{"formula": "w-aluminium nitride", "case": "Zr–O complex (Zr_Al–O_N), ground-state configuration in each charge state", "xc": "HSE", "remark": "not checked against measurements", "ΔE_form at ε_vol = -1.5% (hydrostatic), q = +1, EF at VBM [meV]": 162, "ΔE_form at ε_vol = +1.5% (hydrostatic), q = +1, EF at VBM [meV]": -157, "change in defect formation energy at -2% biaxial strain in the (001) plane for charge state +1, with the Fermi level at the VBM [meV]": 337, "change in defect formation energy at +2% biaxial strain in the (001) plane for charge state +1, with the Fermi level at the VBM [meV]": -314, "formation energy at -1% strain under [100] uniaxial stress relative to the unstrained crystal, charge state +1, energetically most favourable orientation, Fermi level at the valence band maximum [meV]": 40, "formation energy at +1% strain under [100] uniaxial stress relative to the unstrained crystal, charge state +1, energetically most favourable orientation, Fermi level at the valence band maximum [meV]": -64}
{"formula": "cubic gallium(III) phosphide", "case": "Mg–Cd complex (Mg_Ga–Cd_Ga), ground-state configuration in each charge state", "xc": "HSE", "remark": "the pair may not be bound; not checked against measurements", "ΔE_form at ε_vol = -1.5% (hydrostatic), q = -2, EF at VBM [meV]": 137, "ΔE_form at ε_vol = +1.5% (hydrostatic), q = -2, EF at VBM [meV]": -136, "formation energy shift for q = -2 at EF = EV under -2% in-plane biaxial strain on (001), energetically preferred orientation [meV]": 1, "formation energy shift for q = -2 at EF = EV under +2% in-plane biaxial strain on (001), energetically preferred orientation [meV]": -510, "formation energy at -1% strain under [110] uniaxial stress relative to the unstrained crystal, charge state -2, energetically most favourable orientation, Fermi level at the valence band maximum [meV]": -84, "formation energy at +1% strain under [110] uniaxial stress relative to the unstrained crystal, charge state -2, energetically most favourable orientation, Fermi level at the valence band maximum [meV]": -124}